Calculated properties

- thermal ALD, Ru(hfac)2(CO)$_2$ → H$_2$, Ru on Ru(0001), doses: 10 Pa for 2 s then 100 Pa for 10 s, with 5 s purges, hfac: hexafluoroacetylacetonate: a mean-field microkinetic model on r²SCAN+rVV10//rev-vdW-DF2 (worse than guessing on published processes) (remark: this model missed its lab check; the model has no sink for the precursor's carbon, so any that stays limits growth; no sign that the precursor is stable) upper temperature limit of the ALD window (scanned from 50 to 400 °C) 400 °C
- CdMg$_3$Te$_4$ (#215), carbon incorporated on the magnesium sublattice, an ordered alloy, with the pure elements as reservoirs: rev-vdW-DF2 with HSE06 band edges (remark: not checked against measurements) formation energy for E$_F$ in the middle of the band gap 6.47 eV, lowest-formation-energy charge state at midgap 0.00 e
- N(CH$_3$)$_2$ adsorbed on Al-terminated Al$_3$Ti(110) precovered with 11.4 C per nm², 1.4 nm² cell: optB88-vdW//rev-vdW-DF2 (remark: the same calculation in rev-vdW-DF2 missed its lab check on clean surfaces; the surface itself rearranges; an adsorbed state may be short-lived; may include a further rebuilding of the surface) ΔE$_{form}$ with CH$_4$, NH$_3$ and H$_2$ gases as the energy reference -0.53 eV, shift in adsorption energy vs. the clean surface (positive if weaker) -1.19 eV
- theta-Al$_2$O$_3$, nitrogen incorporated on the oxygen sublattice adjacent to an aluminum vacancy defect, charge 0, spin 1, on the Al site with 4 O at a mean 1.77 Å and the O site with 3 Al at a mean 1.83 Å, about Cs symmetry, nucleus: Al with 4 O at 1.76 to 1.84 Å and 1 N at 2.30 Å, 2.3 Å from the atom with the most spin, mean of 2 alike: HSE06 (remark: the isotropic part lacks core polarization) a$_{iso}$(²⁷Al) -4.25 MHz, axial part b of the aluminum-27 hyperfine interaction (A∥ = A$_{iso}$ + 2b) 1.79 MHz
- wz-CdS (P6_3mc) with Ga substituting on 6.25% of the Cd sites, 1.2×10²¹ cm⁻³, periodic array of neutral dopants, at the undoped r2SCAN+rVV10 lattice, no spin-orbit coupling: HSE06 on r²SCAN geometries (remark: this method missed its lab check) optical effective mass for E ∥ c (pure host, rigid bands, equal electron count) 0.460 m₀, rigid-band optical mass m*$_{opt}$ perpendicular to c of the undoped crystal at matched electron density 0.493 m₀
- low-cristobalite SiO$_2$(101) (single-silanol coverage: 4.9 nm⁻²), band of the O-H stretch of OH bonded to Hf and Si (one mode per cell) at the reacting site before the step Hf-O-H* + Zr(NMe2)4 → Hf-O-Zr(NMe2)3* + HNMe2 (earlier: HfCl4 binds at O-H and loses Cl as HCl, then H2O replaces the grafted group's Cl with OH, releasing HCl (three times)), 1.6 nm² cell: r²SCAN+rVV10 (remark: not checked against measurements) absolute IR intensity A per cell (E-field perpendicular to the surface) 15 km/mol
- clean InAs(001)-β2(2×4), reaction Ga(C2H5)3(g) → Ga(C2H5)2* + C2H5* (dissociative adsorption) at the two atoms of one dimer (bare As and bare As), the dimer is a top one, 2.96 nm² cell: HSE06-D3(BJ)//r²SCAN+rVV10 (remark: r2SCAN+rVV10 missed its lab check on barriers) activation barrier from the adsorbed state 1.22 eV, saddle-point energy relative to the separated reactants 0.02 eV, activation energy of the reverse reaction 2.01 eV, overall reaction barrier, maximum energy rise from any state to a subsequent state 1.22 eV
- amorphous indium-zinc oxide (1:3 In:Zn), Zn atom (bonded to 4 O at 1.93 to 2.03 Å), defect-free, quenched sample 6: r2SCAN (remark: such values missed their lab check; a learned potential made the glass) ⁶⁷Zn quadrupolar coupling constant C_Q 25.0 MHz, quadrupolar asymmetry parameter η$_Q$ 0.23
- pre-reaction complex of the gas-phase protonolysis CoCl$_2$ + CH$_3$CH(CH$_3$)OH → Co(CH$_3$CH(CH$_3$)O)Cl + HCl, quartet: ωB97X-D3(BJ) r_Co–Cl (bond cleaved in the reaction) 2.16 angstrom, Mayer bond order for the cobalt–chlorine bond that undergoes cleavage in the reaction 0.94, r_H–O (bond cleaved in the reaction) 0.97 angstrom, Mayer bond order for the hydrogen–oxygen bond that undergoes cleavage in the reaction 0.94, Co–O distance (bond formed in the reaction) 2.05 angstrom, Mayer bond order of the Co–O bond formed in the reaction 0.32
- transition state of the gas-phase ligand exchange Co(tmeda)Cl2 + SiH2I2 → Co(tmeda)ClI + SiH2ClI, quartet path; tmeda: tetramethylethylenediamine: ωB97X-D3(BJ) absolute frequency of the imaginary mode 99 1/cm, sum of Hirshfeld atomic charges Σq over the fragment from reactant 1 0.17 e, integrated spin density on the atoms of reactant 1 2.93
- β-N$_4$Si$_3$ (#176), boron incorporated on the silicon sublattice adjacent to a nitrogen vacancy defect, on the N site with 3 Si neighbours at a mean 1.73 Å, net spin 0 μB at charge 0 and 1 μB at charge -1: HSE06 (remark: one charge is never the lowest (negative U)) (0/-1) CTL above the VBM 4.83 eV, (0/-1) CTL below the CBM 0.94 eV
- metathesis reaction TaI$_5$ + TiCl$_4$ → TaClI$_4$ + TiCl$_3$I in the gas phase: PW6B95-D3(BJ)//ωB97X-D3(BJ) (remark: not checked against measurements) Δ$_r$H(298 K) -3.2 kJ/mol
- Si dangling bond (three O back bonds) near the SiO$_2$/Si(001) interface (model 3), 3.6 Å into the amorphous SiO2 from interface 2, total charge 0, reaction: Si• + HCl → Si-Cl + H: HSE06 (remark: one path at one site in one model; not checked against measurements) ΔE(∞), reactants and products each at infinite separation -0.37 eV
- wurtzite BeO (P63mc), interstitial K: r2SCAN (remark: this charge state isn't settled) minimum K–O interatomic distance in charge state -1 2.10 angstrom
- silicon (110), monolayer hydrogen-terminated (one H per top Si atom), after 2.4 H per nm² are replaced by iodine, 1.25 nm² cell: r²SCAN+rVV10 mean Bader charge before modification of surface Si bonded to 1 I of the added atoms 0.67 e, mean atoms-in-molecules (AIM) Bader charge after the modification for surface Si having 1 added I in its coordination shell 0.27 e, average initial length of the Si–Si back bonds left unbroken by the modification, for surface Si atoms that bond to 1 added I 2.346 angstrom, mean Si–Si back-bond length after modification, intact back bonds of surface Si bonded to 1 added I 2.346 angstrom
- HfZrO4 (Pc), Mn on Hf's site, polar orthorhombic phase, Hf and Zr in alternate (001) planes, charge -2, spin 5/2, about C1 symmetry, nucleus: Zr with 7 O at 2.06 to 2.26 Å, 3.43 Å from the atom with the most spin: r²SCAN on HSE06 geometries (remark: hardly checked against measurements for such a metal; the isotropic part lacks core polarization; in a test radical the isotropic part was over 25% off the all-electron value) ⁹¹Zr anisotropic hyperfine coupling constant b (A∥ = a + 2b) -0.17 MHz
- layer of atomically adsorbed F on the Si-terminated IrSi(011) face, axes b < a < c, 5.1 F atoms/nm²: BEEF-vdW on rescaled rev-vdW-DF2 geometries (remark: the same calculation in rev-vdW-DF2 missed its lab check on pure metals) mean adsorption energy per adsorbed F atom with respect to gaseous HF minus 0.5 H$_2$, negative = exothermic -1.58 eV
- amorphous Ga-Zn oxide (Ga:Zn = 1:5), O atom (of a hydroxyl; neighbours Zn at 1.92 Å (which has 4 O), Zn at 2.08 Å (5 O), Zn at 2.09 Å (4 O); H at 1.003 Å; 1.0 Å from the defect) at interstitial H (charge +1; as a hydroxyl; nearest metals Zn at 2.5 Å, Zn at 2.6 Å, Zn at 2.6 Å, Zn at 2.7 Å and Zn at 2.7 Å), 1 eV broadening, energy scale calibrated to ZnO's measured peak: LAK with a full core hole on r²SCAN geometries (remark: such values missed their lab check; a learned potential made the glass; includes a lasting rearrangement of the glass) oxygen K-edge XAS onset (0.25 Mb cross-section threshold) 533.42 eV, spectral centroid E$_c$ of the oxygen K-edge absorption in the range 528 to 548 eV 539.88 eV, X-ray absorption peak energy E$_p$ (O K edge, 1st of 3 peaks) 535.8 eV, absorption peak position E$_{peak}$ at the O K edge (peak 2 of 3) 539.4 eV, O K-edge XAS peak energy E$_{peak}$ (3rd of 3) 546.0 eV
- β-Ga2O3 (C2/m), Zn on Ga's site next to Zn on Ga's site, charge -1, spin 1/2, on the Ga site with 4 O at a mean 1.84 Å and the Ga site with 4 O at a mean 1.84 Å, about Cs symmetry, nucleus: Ga with 4 O at 1.83 to 1.87 Å, 3.55 Å from the atom with the most spin, mean of 2 alike: r²SCAN on HSE06 geometries nuclear quadrupole coupling constant (NQCC) of gallium-69 14.4 MHz, Voronoi spin population of the atom -0.001 electrons
- wurtzite GaN (#186), boron incorporated on the gallium sublattice adjacent to the nitrogen self-interstitial, charge +3: r2SCAN (remark: such values missed their lab check) N 1s E$_B$(defective) − E$_B$(pristine) in the initial-state picture for an atom 0.7 Å from the defect centre 6.11 eV, average initial-state N 1s core-level shift (CLS, binding-energy scale) from pristine bulk for 2 atoms in the shell 1.8 Å from the defect center, lower in value of the shell's 2 environments 1.67 eV, initial-state N 1s core-level binding energy shift relative to the pristine crystal, averaged over 2 atoms at 1.8 Å from the defect center (higher value of 2 inequivalent site types at that distance) 3.30 eV, N 1s E$_B$(defective) − E$_B$(pristine) in the initial-state picture for an atom 3.3 Å from the defect centre 1.24 eV
- zinc-blende GaP (F-43m), Ag on Ga's site, in its lowest form at each charge: r2SCAN (remark: the spin is unsure; not checked against measurements) (0/-1) CTL above the VBM 0.30 eV, pressure coefficient of the (0/-1) charge transition level with respect to the valence band edge -1 meV/GPa, rate of change with pressure of E$_C$ − E$_T$ for the (0/-1) level -18 meV/GPa
- pre-reaction complex of the gas-phase protolysis TiI₄ + CH₃CH₂OH → Ti(CH₃CH₂O)I₃ + HI, multiplicity = 1: PBE0-D3(BJ)//ωB97X-D3(BJ) (remark: not checked against measurements) ΔH(298 K) relative to separated reactants -45.7 kJ/mol
- gallium vacancy in the vicinity of the interface between a pseudomorphic Al$_{0.5}$Ga$_{0.5}$N layer and GaN(0001), 1.6 Å into the Al0.5Ga0.5N from interface 1, the Ga face, (0001), of GaN against Al0.5Ga0.5N, at a site bonded to 4 N: HSE06 (remark: one site in one model; the defect moves or rebonds away from this site; this method missed its lab check) isotropic hyperfine coupling constant A$_{iso}$ of the 14N nucleus with the most spin density, charge state +2 54.3 MHz
- SiO$_2$ on the basal planes of 4H-SiC, C atom (bonded to 1 C at 1.69 Å and 3 Si at 1.91 to 1.96 Å; bonded to the added C; 6.4 Å into the 4H-SiC from the interface at the Si face (0001) of 4H-SiC) at C on Si's site (charge 0; 5.8 Å into the 4H-SiC from the interface at the Si face (0001) of 4H-SiC) in a stack: HSE06 (remark: one small model of the interface) net charge on C from ground-state IAO population analysis -0.78 e